Computed values

We ran WC on the (100) surface of SrScSn (P4/nmm) (4.8 Å film) and found that its density of states within about 0.2 eV of the Fermi level is 1.794 states/eV per atom.
We ran LDA on EuTl3 (Pm-3m, #221) and found that its density of states within about 0.2 eV of the Fermi level is 0.828 states/eV per atom, its mean Fermi velocity is 5.441 10⁵ m/s, its spin polarisation near the Fermi level is 31.02 % and its largest spin moment on one atom is 6.725 μB.
When a slab model of the (0001) surface of Mg4PdZn2 (about 7 Å thick (on the ordered crystal's own axes), with In for the outermost Mg) is calculated with HSE06 (remark: doubtful), the density of states within about 0.2 eV of the Fermi level is 0.406 states/eV per atom.
When TaWMo2 (010) (Imm2, #44) (9.0 Å film) is calculated with r²SCAN+SOC, the density of states within about 0.2 eV of the Fermi level is 0.654 states/eV per atom.
When a sheet of Sn2Se3 (P-3m1) (2 layers) is calculated with r²SCAN+D3(BJ), the density of states within about 0.2 eV of the Fermi level is 0.356 states/eV per atom.
We ran optB88-vdW on MgLu2Ge2 (100) (P4/mbm, #127) (10.6 Å film) and found that its density of states within about 0.2 eV of the Fermi level is 0.408 states/eV per atom.
We ran PBEsol on a slab model of the (101) surface of Mn3N2 (about 11 Å thick, with Cd for the outermost Mn) (remark: doubtful) and found that its density of states within about 0.2 eV of the Fermi level is 0.644 states/eV per atom.
When a slab model of the (101) surface of V2Fe3Al (about 11 Å thick ({310} on the underlying cubic axes)) is calculated with PBEsol, the density of states within about 0.2 eV of the Fermi level is 0.737 states/eV per atom, the spin polarisation near the Fermi level is -10.99 % and the largest spin moment on one atom is 1.813 μB.
We ran r2SCAN on Hf4Rh3Zn (100) (I4/mmm, #139) (6.9 Å film) and found that its density of states within about 0.2 eV of the Fermi level is 0.562 states/eV per atom.
When Hf2Co2In (100) (P4/mbm, #127) (10.6 Å film) is calculated with LDA, the density of states within about 0.2 eV of the Fermi level is 0.674 states/eV per atom.
When Hf2AlN MAX phase (11-20) (P63/mmc, #194) (7.9 Å film) is calculated with r2SCAN, the density of states within about 0.2 eV of the Fermi level is 0.517 states/eV per atom.
When V2IrTe6 (010) (C2/m, #12) (5.9 Å film) is calculated with r2SCAN, the density of states within about 0.2 eV of the Fermi level is 0.481 states/eV per atom, the spin polarisation near the Fermi level is 7.84 % and the largest spin moment on one atom is 1.876 μB.